{"compound": "the reaction Mo(PhEt)2* → Mo(cyclo[C(CHCH3)CHCHCHCHCH])(PhEt)* + H* on Mo(110) precovered with 0.6 PhEt per nm²", "system": "1.75 nm² cell, PhEt: ethylbenzene", "method": "optB88-vdW//rev-vdW-DF2", "remark": "the same calculation in rev-vdW-DF2 missed its lab check on clean surfaces' barriers", "activation barrier from the adsorbed reactant [eV]": 0.43}
{"compound": "Ir(acac)3* → Ir(CH3C(O)CC(CH3)O)(acac)2* + H* step on iridium (211) bearing 5.5 adsorbed NH per nm²", "system": "1.82 nm² cell, acac: acetylacetonate", "method": "r2SCAN+rVV10//rev-vdW-DF2", "remark": "the same calculation in rev-vdW-DF2 missed its lab check on clean surfaces' barriers; the layer rearranges into a higher form than its reference, and a lower one may exist; the search may have missed a lower arrangement of the layer", "activation barrier from the adsorbed reactant [eV]": 0.92, "energy of the transition state less that on the clean surface, both relative to the gas [eV]": 2.44}
{"compound": "the reaction CH3CH(CH3)OH* → CH3CH(CH3)O* + H* on Ru(0001) precovered with 1.3 cod per nm²", "system": "1.59 nm² cell, cod: 1,5-cyclooctadiene", "method": "RPBE//rev-vdW-DF2", "remark": "the reactant is unbound in this method, so this means little", "activation barrier from the adsorbed reactant [eV]": 0.68}
{"compound": "HCHO* dissociation into HCO* + H* on the Rh(111) surface at an acac coverage of 1.9 nm⁻²", "system": "1.57 nm² cell, acac: acetylacetonate", "method": "r2SCAN+rVV10//rev-vdW-DF2", "remark": "the same calculation in rev-vdW-DF2 missed its lab check on clean surfaces' barriers; the slab's lower magnetic state isn't used", "activation barrier from the adsorbed reactant [eV]": 0.12, "reverse activation barrier from the separately adsorbed products [eV]": 0.54}